DFT results

Calculations on α-GaPO4 (space group P3121) with DFT (r2SCAN) yield a lattice thermal conductivity along the a axis at 300 K from the Boltzmann transport equation with r2SCAN of 2.43 W/mK, a r2SCAN lattice thermal conductivity κL in the b direction at 300 K from the phonon Boltzmann equation of 2.43 W/mK, a r2SCAN BTE lattice thermal conductivity along c at 300 K of 4.55 W/mK, a r2SCAN BTE mean free path Λ50 at 50% thermal conductivity accumulation at 300 K of 27.2 nm, an isotopically pure average lattice thermal conductivity at 300 K (r2SCAN, BTE) of 3.14 W/mK and a relative weight of four-phonon processes in the scattering of heat-conducting phonons at 300 K (r2SCAN Boltzmann transport) of 38.7 %.
With DFT (r2SCAN), we obtain for pyrochlore Ti2Sm2O7 a density of 6.31 g/cm3 and an energy relative to competing phases of 28 meV atom⁻¹.
Calculations on GaPdCa (space group Pnma, #62) with DFT (r2SCAN) yield a ΔHf of -0.77 eV per atom.
Calculations on Pd2BaS4 (space group P2_1/m, #11) with r2SCANh yield a mean atomic volume of 22.4 Å³/atom.
With r2SCAN+rVV10, we obtain for PdNiTe (space group Pnma, #62) a density of 9.89 g/cm3, an energy relative to competing phases of 8 meV atom⁻¹, a crystal binding energy relative to isolated atoms of 4.21 eV per atom and a total density of states (TDOS) at EF of 0.48 per eV per atom.
With DFT (r2SCAN), we obtain for Zn3TcZr4 (space group Im-3m, #229) a bulk modulus of 130 GPa.
With r2SCAN+rVV10, we obtain for the (102) surface of Al4SnSb2Se (space group I-42m) a surface energy γ of 0.75 J/m².
With DFT (r2SCAN), we obtain for the Bi2Tl3Rb3(011) surface (space group Cmcm, #63) a surface energy γ of 0.16 J/m².